Calculated properties

## 4H-SiC sample with 10^19.55 aluminum impurity atoms per cubic centimeter, grown at an anion share of 0.9 and a temperature of 1700 °C
VASP (PBEsol with hybrid band edges) results
log₁₀ of the hole density in cm⁻³: 17.08
acceptor binding energy: 0.354 eV
base-10 logarithm of the compensating charge per cubic centimeter: 16.84
supersaturation Δμ: -0.0470 eV